Simulation summary

* tetragonal CuGaGeTe4 [I-4, no. 82]: r2SCAN+rVV10 bulk modulus B0 40 GPa
* tetragonal silver bismuth fluoride (AgBiF4) [P4/mmm, no. 123]: r2SCAN+rVV10 bulk modulus B0 86 GPa
* orthorhombic yttrium gold telluride (Y2AuTe) [Cmcm, no. 63]: r²SCAN bulk modulus B0 72 GPa
* orthorhombic Pt5ZnAl2 intermetallic [Cmmm, no. 65]: r2SCAN+rVV10 bulk modulus B0 233 GPa
* hexagonal palladium chromium nitride (PdCr7N16) [P-6m2, no. 187]: r²SCAN bulk modulus B0 162 GPa
* orthorhombic yttrium iridium silicide (YIrSi) [Pnma, no. 62]: r²SCAN bulk modulus B0 152 GPa
* triclinic sodium metaphosphate (NaPO3) [P-1, no. 2]: r²SCAN bulk modulus B0 35 GPa
* Ba5Sb2O2 [Cc]: r²SCAN bulk modulus B0 35 GPa
* ScTiO [P3m1]: r²SCAN bulk modulus B0 144 GPa
* ScZr2Bi [Cmcm]: r2SCAN+rVV10 bulk modulus B0 83 GPa
* Sc8ZrTi9B36 [R-3m]: r²SCAN bulk modulus B0 229 GPa
* monoclinic silver mercury sulfide (AgHgS) [C2/m, no. 12]: r2SCAN+rVV10 bulk modulus B0 35 GPa
* BaBiO(BO3) [Pnma]: r²SCAN bulk modulus B0 54 GPa
* tetragonal Cu16ReS32Sn7Zn8 [I-4, no. 82]: r²SCAN bulk modulus B0 79 GPa
* HfZr2O [C2/c]: DFT-LDA bulk modulus B0 156 GPa
* trigonal zirconium copper phosphide (ZrCu2P2) [P-3m1, no. 164]: GGA-PBEsol bulk modulus B0 146 GPa
* monoclinic vanadium telluride (V5Te4) [C2/m, no. 12]: r2SCAN+rVV10 bulk modulus B0 54 GPa
* monoclinic ClGdO3Ti [C2/m, no. 12]: r2SCAN+U bulk modulus B0 98 GPa
* La11Rh4In9 [Cmmm]: GGA-PBEsol bulk modulus B0 57 GPa
* tetragonal AcHgBi2 intermetallic [P4/nmm, no. 129]: GGA-PBEsol bulk modulus B0 56 GPa
* orthorhombic cesium praseodymium zinc selenide (CsPrZnSe3) [Cmcm, no. 63]: r2SCAN+rVV10 bulk modulus B0 26 GPa
* NaPt4Si4 [I422]: r²SCAN bulk modulus B0 142 GPa
* HgZnGe2Sb4 [I-4]: r2SCAN+rVV10 bulk modulus B0 53 GPa
* cubic ZnGa3 intermetallic [Pm-3m, no. 221]: r²SCAN bulk modulus B0 65 GPa
* orthorhombic titanium molybdenum carbide (Ti3MoC3) [Cmcm, no. 63]: GGA-PBEsol bulk modulus B0 249 GPa
* orthorhombic lutetium nickelate: r²SCAN bulk modulus B0 208 GPa
* Ti3SiN2 [P63/mmc]: r²SCAN bulk modulus B0 219 GPa
* Ag16Hg8Sn7WSe8S24 [Cm]: r2SCAN+rVV10 bulk modulus B0 48 GPa
* hexagonal lanthanum rhodium antimonide (LaRh6Sb4) [P-6m2, no. 187]: r²SCAN bulk modulus B0 163 GPa
* Zr24P8H [P2]: r2SCAN+rVV10 bulk modulus B0 132 GPa
* orthorhombic Ba5Zn6 intermetallic [Cmmm, no. 65]: r2SCAN+rVV10 bulk modulus B0 24 GPa
* monoclinic titanium pyroarsenate (TiAs2O7) [C2/c, no. 15]: r²SCAN bulk modulus B0 92 GPa